Calculated properties

Within DFT (r2SCAN), Si: silicon with 3 B, 1 N and 1 H added, and 3 Si removed, in charge state −2, structure 2f280d is found to have an energy from the start of -0.41 eV.